Simulation summary

crystal & space group & theory & calculated least direct gap [eV] & calculated band gap with spin-orbit coupling [eV] & density [g/cm³] & energy above competing phases [meV/atom] \\
\hline
SrZn(CN2)2 & Ccce & HSEsol & 5.04 & 4.86 & 3.88 & 45 \\